One He atom in non-crystalline Ta<sub>3</sub>N<sub>5</sub> (at one cell's bottleneck, in a ring of 5 Ta and 5 N atoms, centred 1.65 Å from the nearest atom of the undisturbed glass, closest contact He to Ta 2.02 Å, at the transition state) was studied in r²SCAN+rVV10 (remark: a learned potential made the glass; bonds of the glass change), where its Bader effective charge of helium equals -0.06 e, its largest single-atom displacement of the glass network equals 0.39 angstrom and its strain energy stored in the glass equals 0.36 eV.